DFT results

| compound | functional | shortest C–Cu bond length between adsorbate and surface [Å] | shortest O–Cu bond length between adsorbate and surface [Å] | maximum C–C bond distance in the adsorbate [Å] | d(C–O) in the adsorbate [Å] |
|---|---|---|---|---|---|
| CCCHCHCHCHCHO on Cu(111) | rev-vdW-DF2 | 1.92 | 2.15 | 1.45 | 1.32 |